Computed values

| formula | space group | theory | interband ε2 at 3 eV | interband ε2 at 5 eV |
|---|---|---|---|---|
| CaGaGe3 | #11 | r²SCAN | 19 | 8.3 |